Relaxed structures from a DFT study of interstitial H in amorphous In-Si-Zn oxide (In:Si:Zn = 3:1:2)

They can include metastable forms and reference structures, such as a clean host or a free molecule. Learned potentials proposed many of the starting structures, and made any amorphous part.

A periodic cell (HIn30O85Si10Zn20, charge -1), relaxed in HSE06:
146
Lattice="12.2445 0 0 0 12.2445 0 0 0 12.2445" pbc="T T T"
O 8.528 1.438 0.009
O 3.761 7.156 0.202
Zn 4.902 10.701 0.154
Zn 1.022 5.198 0.338
O 11.444 1.022 0.365
O 6.384 6.988 0.479
Si 2.378 7.895 0.592
O 0.969 11.35 0.663
O 6.179 2.709 0.759
In 8.092 3.381 0.885
O 8.676 5.373 0.923
Zn 9.373 12.073 0.856
O 4.027 4.499 0.954
In 7.199 8.991 1.043
O 0.254 3.528 1.132
O 5.071 0.193 1.165
In 2.847 0.289 1.157
O 1.471 6.796 1.368
O 2.756 9.163 1.509
O 10.755 7.3 1.622
O 7.9 10.962 1.554
In 4.998 6.177 1.78
O 5.438 9.865 1.84
O 2.901 2.031 2.255
In 4.796 2.848 2.267
Zn 1.173 10.21 2.325
In 9.021 6.596 2.546
O 10.495 11.724 2.582
Zn 1.196 2.78 2.708
In 0.13 7.901 2.81
O 8.585 3.476 2.921
In 6.149 11.746 2.881
O 8.001 8.512 2.967
O 2.679 11.431 2.98
O 5.419 4.639 3.233
O 0.481 0.98 3.338
In 3.945 9.432 3.28
In 8.998 10.354 3.405
O 5.987 1.592 3.496
O 4.799 7.433 3.487
H 11.352 9.829 3.565
Si 11.227 0.409 3.727
Zn 8.234 1.782 3.822
O 0.264 4.023 3.866
O 7.961 12.123 3.94
O 10.28 1.707 3.958
O 2.642 4.993 3.969
O 10.726 9.223 3.995
In 10.432 3.792 4.104
Zn 7.139 4.366 4.095
O 10.144 5.847 4.146
O 7.533 6.238 4.124
Zn 6.523 7.971 4.41
O 0.577 6.675 4.494
O 5.505 10.276 4.524
Si 1.197 5.151 4.588
Zn 4.256 5.763 4.559
O 2.35 9.305 4.567
In 2.007 0.346 4.703
O 11.458 11.741 5.035
Zn 5.944 1.967 5.39
O 7.694 3.092 5.484
O 3.905 0.442 5.668
In 8.937 6.641 5.657
O 8.857 10.25 5.71
Zn 8.315 12.095 5.848
Si 1.956 9.681 6.046
O 1.626 1.985 6.068
O 4.707 3.258 6.066
In 10.914 9.971 6.062
O 10.561 3.666 6.155
O 1.038 4.957 6.232
O 7.168 7.824 6.348
O 6.54 0.451 6.411
O 4.635 5.906 6.415
In 5.095 11.132 6.379
O 1.667 11.258 6.393
O 0.546 9.005 6.461
In 0.151 6.962 6.608
O 10.377 7.878 6.582
O 3.279 9.258 6.945
In 0.035 2.968 6.985
O 9.31 0.861 7.102
In 3.429 1.866 7.146
Si 4.731 4.481 7.133
Zn 7.885 9.427 7.185
In 8.768 3.469 7.274
O 8.626 5.71 7.486
Zn 6.751 6.462 7.797
O 11.812 1.167 8.041
Zn 2.02 5.251 8.031
O 6.592 10.646 7.973
O 11.04 11.031 7.966
Si 10.41 0.336 8.134
O 3.476 4.03 8.118
O 6.064 4.594 8.064
O 1.84 7.105 8.152
O 11.6 6.307 8.432
In 0.962 11.852 8.386
In 6.819 0.542 8.475
Si 3.303 9.621 8.54
O 4.096 11.071 8.501
O 5.007 1.693 8.617
In 9.808 7.315 8.625
O 10.098 3.356 8.845
O 0.765 3.856 8.8
O 2.4 1.076 8.897
O 7.655 2.341 8.876
O 8.91 9.208 8.882
O 1.807 9.945 9.089
O 4.196 8.665 9.452
O 9.732 0.263 9.616
O 6.852 7.108 9.724
Zn 5.679 10.383 9.661
In 5.969 3.378 9.777
In 11.253 4.74 9.828
In 0.764 7.573 9.802
Zn 4.078 0.434 9.92
In 2.141 2.858 9.988
Zn 10.469 10.401 9.96
O 11.232 8.594 10.174
Zn 7.779 8.804 10.333
In 9.22 2.235 10.372
O 9.626 6.164 10.386
O 6.099 0.013 10.465
O 0.271 11.629 10.472
O 5.014 5.261 10.78
O 4.151 2.881 10.942
In 5.091 7.418 10.873
O 7.684 3.892 10.997
Zn 1.842 10.431 11.116
O 2.365 4.702 11.159
O 12.213 6.104 11.192
O 11.031 3.164 11.283
O 6.075 9.43 11.308
In 7.792 5.971 11.367
O 1.69 8.505 11.487
O 3.375 11.574 11.499
O 1.299 1.934 11.596
Si 3.902 4.391 11.596
In 10.613 7.449 11.849
O 8.649 8.255 11.952
O 10.572 10.941 11.972
Si 11.934 11.819 11.988
Zn 6.437 0.993 12.148
Si 12.146 2.451 12.212

A periodic cell (HIn30O85Si10Zn20, charge -1), relaxed in r2SCAN:
146
Lattice="12.2445 0 0 0 12.2445 0 0 0 12.2445" pbc="T T T"
Zn 6.629 0.887 0.013
Zn 4.956 10.766 0.138
Zn 1.063 5.19 0.2
O 11.487 1.012 0.294
O 6.34 6.978 0.475
O 3.628 7.343 0.495
Zn 9.43 12.064 0.564
O 8.735 5.398 0.708
In 8.258 3.405 0.784
Si 2.126 7.897 0.839
In 7.137 9.004 0.853
O 0.22 3.637 0.972
O 4.113 4.475 0.958
O 0.986 11.369 0.952
In 2.854 0.312 1.127
O 5.087 0.271 1.075
O 7.976 10.898 1.075
O 6.495 2.491 1.318
O 1.224 6.678 1.453
O 10.603 7.448 1.464
In 4.967 6.242 1.849
O 5.303 9.816 1.793
O 2.133 9.05 1.977
O 2.733 2.06 2.249
In 8.874 6.648 2.341
In 4.647 2.951 2.383
O 10.36 11.819 2.436
Zn 1.067 2.877 2.593
Zn 0.634 10.337 2.721
O 7.944 8.573 2.807
O 11.508 2.059 2.886
O 8.67 3.342 2.912
Zn 7.507 1.752 3.033
In 11.957 7.197 3
O 3.325 11.628 3.02
In 8.815 10.503 3.05
In 5.526 11.813 3.083
O 5.495 4.702 3.252
In 3.786 9.378 3.277
Si 11.129 0.589 3.484
O 7.586 12.159 3.53
O 4.746 7.453 3.579
O 11.566 9.175 3.568
O 5.58 1.656 3.713
O 0.362 12.092 3.713
O 0.373 4.255 3.752
O 10.293 5.936 3.837
In 10.522 3.637 3.947
O 7.574 6.264 3.971
Zn 7.228 4.372 4.062
O 2.895 4.849 4.097
Zn 6.506 8.238 4.34
O 0.971 6.684 4.586
O 2.225 9.856 4.603
O 5.449 10.083 4.558
O 10.147 0.951 4.703
Si 1.429 5.081 4.654
Zn 4.453 5.765 4.681
In 2.149 0.184 4.752
O 8.908 10.215 5.198
Zn 8.596 0.029 5.421
In 8.959 6.719 5.457
Zn 6.083 2.024 5.555
O 7.603 3.283 5.564
In 11.046 9.774 5.561
O 3.967 0.303 5.789
H 11.411 11.403 5.851
O 1.633 1.93 5.983
O 10.567 3.684 5.99
O 4.711 3.263 6.129
O 6.725 0.347 6.195
O 7.226 7.937 6.18
Si 1.945 9.781 6.173
O 1.141 4.815 6.258
O 10.487 7.839 6.31
In 5.204 11.032 6.405
O 0.635 8.94 6.532
O 4.855 5.912 6.552
In 0.289 6.909 6.607
O 1.674 11.314 6.641
Zn 8.073 9.582 6.896
In 12.207 2.857 6.954
O 3.308 9.248 6.954
In 3.427 1.825 7.124
In 8.75 3.698 7.221
Si 4.837 4.441 7.242
O 9.107 0.07 7.348
O 8.582 5.845 7.324
Zn 6.653 6.579 7.639
O 11.684 1.031 7.912
O 6.65 10.552 7.897
O 6.185 4.503 8.144
Zn 2.044 5.136 8.071
O 3.573 4.003 8.238
O 1.863 6.984 8.159
Si 10.413 0.052 8.281
In 7.136 0.421 8.269
O 11.57 6.235 8.288
O 11.217 10.864 8.386
O 5.112 1.51 8.495
In 9.836 7.308 8.471
In 0.937 11.806 8.534
O 8.902 9.153 8.65
Si 3.32 9.449 8.601
O 7.779 2.31 8.713
O 10.187 3.352 8.655
O 4.172 10.853 8.706
O 0.806 3.729 8.777
O 2.462 1.033 8.912
O 1.812 9.769 9.163
O 3.972 8.285 9.444
O 6.724 7.108 9.602
In 6.032 3.101 9.681
In 11.31 4.715 9.715
Zn 5.877 10.498 9.671
O 9.831 0.274 9.792
In 0.843 7.642 9.792
Zn 4.18 0.342 9.862
In 2.237 2.814 9.992
O 11.187 8.436 10.087
Zn 7.744 8.724 10.071
Zn 10.587 10.258 10.121
In 9.284 2.243 10.241
O 9.56 6.025 10.203
O 6.269 0.082 10.427
O 0.564 11.648 10.656
O 5.086 5.327 10.865
O 4.298 2.856 10.972
O 7.611 3.781 10.968
In 4.987 7.437 10.971
O 2.473 4.685 11.133
O 0.003 6.075 11.077
Zn 1.974 10.328 11.148
O 11.06 3.123 11.154
In 7.654 5.913 11.159
O 5.967 9.416 11.23
O 3.399 11.558 11.494
O 1.374 1.952 11.627
Si 4.008 4.374 11.588
In 10.505 7.263 11.703
O 8.548 8.149 11.714
O 1.546 8.513 11.677
O 10.772 10.83 12.005
Si 12.165 2.456 12.142
Si 12.083 11.788 12.097
O 8.608 1.474 12.162

A periodic cell (HIn30O85Si10Zn20, charge -1), relaxed in HSE06:
146
Lattice="12.2445 0 0 0 12.2445 0 0 0 12.2445" pbc="T T T"
Zn 6.635 0.891 0.008
Zn 4.979 10.757 0.138
Zn 1.061 5.207 0.195
O 11.481 1.05 0.301
O 6.33 6.997 0.464
O 3.632 7.355 0.499
Zn 9.443 12.074 0.572
O 8.67 5.391 0.718
In 8.251 3.401 0.781
Si 2.138 7.912 0.846
In 7.15 9.003 0.849
O 4.133 4.484 0.946
O 0.214 3.65 0.967
O 1.009 11.429 0.973
O 5.115 0.253 1.087
O 7.998 10.887 1.072
In 2.901 0.29 1.166
O 6.497 2.496 1.323
O 10.62 7.379 1.444
O 1.232 6.699 1.454
In 4.974 6.249 1.833
O 5.318 9.815 1.8
O 2.154 9.071 1.977
O 2.755 2.083 2.175
In 8.886 6.643 2.33
In 4.659 2.962 2.373
O 10.367 11.809 2.458
Zn 1.07 2.864 2.57
Zn 0.629 10.342 2.707
O 7.968 8.571 2.786
O 11.521 2.04 2.919
O 8.687 3.331 2.904
Zn 7.505 1.749 3.025
In 11.954 7.179 2.992
In 8.799 10.514 3.045
O 3.344 11.639 3.05
In 5.535 11.816 3.088
O 5.491 4.713 3.237
In 3.803 9.383 3.281
Si 11.138 0.571 3.51
O 11.586 9.152 3.546
O 7.579 12.158 3.526
O 4.751 7.457 3.558
O 5.575 1.662 3.707
O 0.379 4.238 3.747
O 0.368 12.071 3.742
O 10.291 5.919 3.827
In 10.536 3.635 3.938
O 7.593 6.267 3.949
Zn 7.237 4.378 4.033
O 2.881 4.858 4.107
Zn 6.517 8.229 4.316
O 0.941 6.669 4.587
O 2.272 9.862 4.636
O 5.46 10.09 4.553
O 10.159 0.917 4.725
Si 1.416 5.077 4.653
Zn 4.441 5.778 4.666
In 2.142 0.137 4.796
O 8.905 10.203 5.178
Zn 8.614 0.004 5.445
In 8.953 6.709 5.446
Zn 6.095 2.045 5.545
In 11.046 9.74 5.521
O 7.604 3.309 5.559
O 3.955 0.275 5.821
H 11.389 11.354 5.891
O 1.641 1.9 6.001
O 10.579 3.633 5.975
O 4.7 3.248 6.144
O 6.735 0.364 6.193
O 7.222 7.913 6.157
Si 1.952 9.762 6.196
O 1.124 4.811 6.251
O 10.484 7.82 6.273
In 5.234 11.044 6.382
O 4.834 5.899 6.54
O 0.637 8.918 6.504
In 0.271 6.903 6.607
O 1.66 11.289 6.665
In 12.22 2.839 6.943
Zn 8.058 9.556 6.882
O 3.301 9.236 6.991
In 3.435 1.812 7.129
In 8.773 3.685 7.198
Si 4.812 4.439 7.239
O 8.578 5.823 7.298
O 9.102 0.056 7.387
Zn 6.65 6.558 7.633
O 11.68 1.031 7.906
O 6.641 10.567 7.881
O 6.149 4.513 8.148
Zn 2.017 5.138 8.056
O 3.547 4.008 8.226
O 1.814 6.981 8.178
Si 10.411 0.064 8.312
In 7.126 0.435 8.262
O 11.529 6.207 8.256
O 11.223 10.887 8.434
O 5.112 1.517 8.495
In 9.82 7.277 8.451
In 0.937 11.831 8.541
O 8.87 9.079 8.606
Si 3.308 9.458 8.629
O 7.768 2.319 8.699
O 10.166 3.361 8.663
O 4.164 10.85 8.741
O 0.784 3.727 8.765
O 2.464 1.048 8.914
O 1.8 9.787 9.177
O 3.929 8.291 9.488
O 6.722 7.094 9.609
In 6.027 3.107 9.664
In 11.299 4.716 9.703
Zn 5.878 10.514 9.666
O 9.851 0.323 9.817
In 0.852 7.649 9.82
Zn 4.176 0.35 9.868
In 2.24 2.846 9.968
O 11.197 8.428 10.096
Zn 7.768 8.696 10.078
In 9.255 2.266 10.237
O 9.547 6.028 10.205
Zn 10.725 10.275 10.185
O 6.268 0.094 10.417
O 0.566 11.658 10.672
O 4.297 2.879 10.95
O 5.081 5.347 10.866
O 7.589 3.776 10.966
In 4.997 7.447 10.97
O 2.478 4.695 11.135
O 12.243 6.073 11.057
O 10.978 3.181 11.193
In 7.643 5.903 11.157
O 5.995 9.419 11.216
Zn 1.981 10.345 11.155
O 1.291 2.004 11.534
O 3.409 11.562 11.528
Si 4.011 4.388 11.58
In 10.499 7.253 11.687
O 8.561 8.147 11.729
O 1.551 8.526 11.69
O 10.816 10.859 12.048
Si 12.123 2.499 12.12
Si 12.109 11.841 12.121
O 8.601 1.483 12.167

A periodic cell (In30O85Si10Zn20), relaxed in r2SCAN:
145
Lattice="12.2445 0 0 0 12.2445 0 0 0 12.2445" pbc="T T T"
Zn 4.886 10.775 0.074
O 11.373 0.946 0.32
Zn 0.9 5.109 0.299
O 3.586 7.241 0.388
O 6.313 6.956 0.452
O 6.164 2.732 0.723
O 8.77 5.394 0.71
Si 2.108 7.836 0.749
Zn 9.305 12.1 0.73
In 8.085 3.417 0.809
O 0.838 11.219 0.761
In 7.137 9.001 0.915
O 3.948 4.447 0.963
In 2.731 0.293 1.141
O 5.039 0.219 1.151
O 0.13 3.465 1.159
O 1.156 6.683 1.434
O 7.864 10.948 1.407
O 10.544 7.595 1.51
O 5.308 9.82 1.727
In 4.906 6.168 1.782
O 2.208 8.988 1.867
In 4.795 2.822 2.27
O 2.896 1.974 2.398
In 8.851 6.6 2.355
O 10.544 11.776 2.44
Zn 0.876 10.321 2.643
Zn 1.197 2.789 2.696
In 6.209 11.702 2.804
O 8.573 3.619 2.867
O 8.026 8.571 2.865
In 11.957 7.391 2.99
O 2.595 11.417 2.97
O 5.441 4.645 3.204
In 3.838 9.434 3.21
In 9.249 10.295 3.18
O 0.464 0.978 3.308
O 6.077 1.581 3.446
O 4.784 7.453 3.49
Si 11.173 0.484 3.64
O 11.587 9.39 3.613
Zn 8.209 1.825 3.723
O 8.089 12.092 3.748
O 10.254 1.817 3.751
O 0.319 4.076 3.842
O 10.303 6.069 3.863
In 10.446 3.896 3.995
O 7.566 6.271 4.038
Zn 7.121 4.391 4.108
O 2.786 4.886 4.081
Zn 6.5 8.157 4.328
O 5.517 10.205 4.428
Zn 4.366 5.793 4.591
O 0.799 6.636 4.574
O 2.286 9.352 4.563
In 2.069 0.441 4.652
Si 1.331 5.065 4.664
O 11.207 11.896 5.02
Zn 5.952 1.91 5.354
O 7.684 3.097 5.441
O 9.035 10.086 5.413
In 8.963 6.789 5.504
Zn 8.439 11.989 5.612
O 3.936 0.434 5.673
In 11.122 9.949 5.804
O 1.621 2.024 6.043
O 4.756 3.249 6.009
O 10.513 3.757 6.055
Si 1.979 9.732 6.058
O 6.614 0.333 6.214
O 7.179 7.934 6.21
O 1.092 4.865 6.289
In 5.11 11.069 6.312
O 1.606 11.305 6.342
O 4.883 5.909 6.435
O 10.505 7.867 6.406
In 0.274 6.936 6.638
O 0.628 8.999 6.564
O 3.33 9.352 6.944
In 12.201 2.97 6.971
Zn 7.987 9.502 7.016
O 9.148 0.603 7.128
In 3.419 1.894 7.14
Si 4.859 4.438 7.113
In 8.683 3.634 7.24
O 8.591 5.832 7.335
Zn 6.66 6.536 7.646
O 11.738 1.123 7.945
O 6.621 10.613 7.884
O 11.075 10.94 7.874
O 6.208 4.492 8.035
Si 10.386 0.205 8.064
O 3.589 4.028 8.094
Zn 2.073 5.164 8.114
O 1.893 7.026 8.168
In 6.955 0.515 8.282
O 11.617 6.286 8.387
In 0.914 11.801 8.38
O 5.052 1.608 8.525
In 9.84 7.339 8.494
Si 3.304 9.575 8.589
O 4.147 10.987 8.641
O 10.117 3.364 8.729
O 7.7 2.317 8.814
O 0.787 3.784 8.808
O 8.889 9.21 8.756
O 2.389 1.018 8.893
O 1.784 9.9 9.097
O 4.01 8.467 9.465
O 9.774 0.173 9.587
O 6.703 7.093 9.616
Zn 5.799 10.463 9.637
In 5.955 3.271 9.737
In 11.252 4.733 9.781
In 0.784 7.597 9.787
Zn 4.108 0.4 9.88
Zn 10.4 10.366 9.914
In 2.053 2.719 10.066
O 11.198 8.579 10.058
Zn 7.674 8.746 10.132
O 9.578 6.143 10.234
In 9.266 2.19 10.277
O 6.138 0.054 10.429
O 0.271 11.594 10.511
O 4.909 5.266 10.802
O 4.123 2.83 10.912
O 7.652 3.877 10.917
In 4.961 7.402 10.929
O 11.167 3.051 11.144
Zn 1.803 10.384 11.147
O 2.279 4.599 11.188
In 7.712 5.968 11.2
O 12.16 6.097 11.166
O 5.984 9.422 11.236
O 3.298 11.575 11.505
Si 3.843 4.33 11.597
O 1.53 8.487 11.601
In 10.521 7.442 11.725
O 1.377 1.821 11.805
O 8.527 8.21 11.771
O 10.49 10.851 11.937
Si 11.867 11.707 12.013
Zn 6.407 1.022 12.108
O 8.53 1.476 12.176
Si 12.136 2.35 12.238
